DFT results

Within r²SCAN, a neutral Ni vacancy (site 5 of 5) in Fe3PtNi8 (P2/m) (24-atom cell) is found to have an average outward displacement of the defect's nearest neighbors of -0.019 Å and a maximum host-atom displacement of 0.072 Å. A neutral Nb vacancy in Ba2BiNbO6 (I4/m) (40-atom cell) was studied in r²SCAN, where its average outward displacement of the defect's nearest neighbors equals 0.286 Å and its maximum host-atom displacement equals 0.677 Å. Neutral Sn on the Ga site (Sn_Ga) in GaNb5Sn2 (C2/c) (32-atom host supercell) was studied in PBEsol, where its average outward displacement of the defect's nearest neighbors equals 0.079 Å and its maximum host-atom displacement equals 0.088 Å. Within r²SCAN, a neutral Sr vacancy (V_Sr) in AuSbSr2 (Fm-3m) (32-atom host supercell) is found to have an average outward displacement of the defect's nearest neighbors of 0.143 Å and a maximum host-atom displacement of 0.233 Å.